Q: What does DFT (PBE) give for ordered In0.5Ga0.5As0.5Sb0.5 [R3m]?
A: The formation energy is -0.13 eV per atom.

Q: What does DFT (PBE) give for Ga3PAs2 [P63mc] (remark: doubtful: it includes the strain energy of another functional's geometry)?
A: The formation energy is -0.33 eV per atom.

Q: What does DFT (PBEsol) give for BaFe2PAs [I4mm]?
A: The formation energy is -0.74 eV per atom.

Task: estimate the DFT (PBEsol) result for a sheet of Ge2SeS (remark: doubtful: it includes the strain energy of another functional's geometry).
Answer: formation energy -0.18 eV per atom